{"compound": "reduced-density amorphous InGaZnO4 (ρ = 5.24 g cm⁻³)", "system": "H atom (neighbours In at 2.29 Å (which has 5 O); nearest O at 2.36 and 2.42 Å) with the most spin in its sphere at interstitial H (charge 0; as H on metal; nearest metals In at 2.3 Å, Ga at 3.1 Å, In at 3.1 Å, Zn at 3.2 Å and In at 3.2 Å)", "method": "HSE06 on r²SCAN geometries", "remark": "a learned potential made the glass; this form is never the stable one in HSE06", "isotropic ¹H hyperfine coupling [MHz]": 1258, "principal ¹H hyperfine value (smallest in size) [MHz]": 1253, "principal ¹H hyperfine value (middle in size) [MHz]": 1258, "principal ¹H hyperfine value (largest in size) [MHz]": 1262}